Computed values

titanium niobium vanadium silicide (Ti2NbVSi8) [C222] by DFT-r2SCAN => enthalpy of formation -0.5 eV per atom
Ti3Mo3C2N4 [P-3m1] by PET-MAD-S 1.6 (machine-learned potential) => enthalpy of formation -0.7 eV per atom
CaMgNH [I-4m2] by WC => enthalpy of formation -0.9 eV per atom
HfMoCN [P-6] by PW91 => enthalpy of formation -0.8 eV per atom
Ga5PAs4 [R3m] by DFT-PBEsol => enthalpy of formation -0.3 eV per atom
SiIn [Fm-3m] by r2SCAN+D3(BJ) (remark: doubtful: it includes the strain energy of another functional's geometry) => enthalpy of formation 0.4 eV per atom
NaScZr2O6 [Pmm2] by SevenNet-l3i5 (machine-learned potential) => enthalpy of formation -2.9 eV per atom
intermetallic CaHfAg2Sn4 [P4/mmm] by DFT-PBE => enthalpy of formation -0.2 eV per atom
GdAuAsSb [P4/nmm] by PBE+U => enthalpy of formation -0.7 eV per atom
B4N3Sb [P-6m2] by PET-OMat-S+D3(BJ) (machine-learned potential) (remark: doubtful: it relaxed to a cell whose proportions differ from the given one's by over 8%) => enthalpy of formation 1.2 eV per atom
Zr6Co7Sn16 [Fm-3m] by DFT-PBE => enthalpy of formation -0.1 eV per atom
beryllium dysprosium chromium sulfide (BeDy3CrS7) [P6_3] by DFT-PBE => enthalpy of formation -1.9 eV per atom